Within LAK on r²SCAN geometries, an In atom (bonded to 6 O at 2.04 to 2.44 Å) in amorphous In-Ga-Zn-O (In:Ga:Zn = 2:3:1) (defect-free, quenched sample 8) (remark: such values missed their lab check, which had only other elements; a learned potential made the glass) is found to have a ¹¹⁵In NQCC (C_Q) of -129 MHz.

Within RPBE//rev-vdW-DF2, the COOH* → CO₂* + H* step on a θ-CuAl₂(101) slab with mixed Al/Cu termination (remark: not checked against measurements) is found to have a ΔE_r (each adsorbed species calculated separately) of -0.08 eV.

The reaction Cl* + AlMe2* → AlMe2Cl (ligand's removal by a reducing agent's fragment; following AlMe2Cl → AlMe2* + Cl*; the grafted Al is bonded to four W of the surface) on W(110) clean surface (1.13 nm² cell) was studied in transition-state theory on RPBE//r²SCAN+rVV10 (remark: not checked against measurements; the products lie above the transition state; the starting surface has a lower form), where its log10(k/s⁻¹) at 100 °C equals 7.7, its log10(k/s⁻¹) at 200 °C equals 8.6, its log10(k/s⁻¹) at 300 °C equals 9.3 and its log10(k/s⁻¹) at 400 °C equals 9.7.

Within r²SCAN+rVV10, an isolated slab with 6 metal-atom layers built from bulk P21/c ZrO₂ in the (001) orientation (2×1 cell, bare, doped with 1 Ge for Zr per 54 Å² cell, dopants in the outermost cation layer) (remark: not checked against measurements) is found to have a mean effective co-ordination number of germanium of 3.9, an average bond length around germanium of 1.756 Å, a mean net atomic charge of Ge from Bader analysis of 2.44 e and a bond-vector change averaged over bonds far from the dopants of 0.02 Å.